{"formula": "LaCrOSe2", "sg": "C2/m", "case": "(010)-oriented surface, 3.9 Å film", "xc": "HSE06 hybrid DFT", "remark": "doubtful: it includes the strain energy of another functional's geometry", "surface energy [J/m²]": 0.62}
{"formula": "V2RhPt3", "sg": "Pmm2", "case": "(110)-oriented surface, 8.7 Å film", "xc": "HSE06 hybrid DFT", "work function [eV]": 5.03}
{"formula": "ordered Mg0.75Zn0.25Pt", "sg": "C2/m", "case": "Pb_{Mg} defect (next to 8 Pt and 4 Zn), 1 in 12", "xc": "HSE06 hybrid DFT", "substitution energy [eV]": 2.07}
{"formula": "VTeSe4", "sg": "P-1", "case": "2D form, 1 layer", "xc": "DFT-LDA", "electron affinity [eV]": 4.97}